Task: estimate the DFT-PBEsol result for C1 Zr1 [Fm3̄m] (under (111)[112̄] shear, all other stress components relaxed) (remark: not checked against measurements; in r2SCAN an instability sets in before the peak).
Answer: critical engineering shear strain at the stress peak 42 %

Q: What does RPBE give for Hf [P6₃/mmc] (under (0001)[11̄00] shear, all other stress components relaxed) (remark: not checked against measurements)?
A: The critical engineering shear strain at the stress peak is 14.8 %.

Q: What does RPBE give for Al1 As1 [F4̄3m] (under (111)[1̄1̄2] shear, all other stress components relaxed) (remark: not checked against measurements; in r2SCAN an instability sets in before the peak)?
A: The critical engineering shear strain at the stress peak is 29.9 %.

Task: estimate the RPBE result for F1 Li1 [Fm3̄m] (under (111)[112̄] shear, all other stress components relaxed) (remark: not checked against measurements; in r2SCAN an instability sets in before the peak).
Answer: critical engineering shear strain at the stress peak 35 %

Q: What does DFT-PBEsol give for O2 Ru1 [P4₂/mnm] (rutile type, shear system (110)[001], other stress components held at zero) (remark: not checked against measurements; in r2SCAN an instability sets in before the peak; the crystal gives way abruptly)?
A: The critical engineering shear strain at the stress peak is 28 %.

Q: What does DFT-PBEsol give for B2 Hf1 [P6/mmm] (AlB₂ structure, sheared on the (101̄0) plane in the [1̄21̄0] direction, all other stresses zero) (remark: not checked against measurements)?
A: The critical engineering shear strain at the stress peak is 22.8 %.

Task: estimate the DFT (r2SCAN) result for Cu1 I1 [F4̄3m] (under (111)[1̄1̄2] shear, all other stress components relaxed) (remark: not checked against measurements).
Answer: critical engineering shear strain at the stress peak 29.8 %

Q: What does DFT (r2SCAN) give for Al2 Pt1 [Fm3̄m] (CaF2-type, under pure shear stress on (001) along [110]) (remark: not checked against measurements; in r2SCAN an instability sets in before the peak)?
A: The critical engineering shear strain at the stress peak is 42 %.

Q: What does DFT-PBEsol give for Ta [Im3̄m] (under (123)[1̄1̄1] shear, all other stress components relaxed) (remark: not checked against measurements; in r2SCAN an instability sets in before the peak)?
A: The critical engineering shear strain at the stress peak is 21 %.

Task: estimate the RPBE result for Co1 O2 Pt1 [R3̄m] (delafossite structure, in shear on (0001) along [0-110], other stresses relaxed) (remark: not checked against measurements).
Answer: critical engineering shear strain at the stress peak 35 %

Task: estimate the DFT-PBEsol result for Al2 Au1 [Fm3̄m] (CaF2-type, under pure shear stress on (111) along [112̄]) (remark: not checked against measurements; in r2SCAN an instability sets in before the peak).
Answer: critical engineering shear strain at the stress peak 26.9 %

Task: estimate the DFT-PBEsol result for Ru [Fm3̄m] (under (111)[1̄1̄2] shear, all other stress components relaxed) (remark: not checked against measurements; in r2SCAN an instability sets in before the peak).
Answer: critical engineering shear strain at the stress peak 24.5 %

Q: What does DFT (r2SCAN) give for Ag [Fm3̄m] (under (110)[001] shear, all other stress components relaxed) (remark: not checked against measurements; in r2SCAN an instability sets in before the peak)?
A: The critical engineering shear strain at the stress peak is 23 %.

Task: estimate the RPBE result for CdSe [F-43m] (in shear on (111) along [11-2], other stresses relaxed) (remark: not checked against measurements; another distortion may set in much earlier).
Answer: critical engineering shear strain at the stress peak 52.5 %

Q: What does RPBE give for Be [P63/mmc] (in shear on (0001) along [2-1-10], other stresses relaxed) (remark: not checked against measurements)?
A: The critical engineering shear strain at the stress peak is 17.5 %.

Q: What does RPBE give for Au1 Sn1 [P6₃/mmc] (NiAs structure, sheared on the (0001) plane in the [11̄00] direction, all other stresses zero) (remark: not checked against measurements)?
A: The critical engineering shear strain at the stress peak is 13.1 %.

Q: What does DFT (r2SCAN) give for Co1 Si1 [P2₁3] (B20 structure, shear plane (001), shear direction [100], other stress components held at zero) (remark: not checked against measurements)?
A: The critical engineering shear strain at the stress peak is 18.6 %.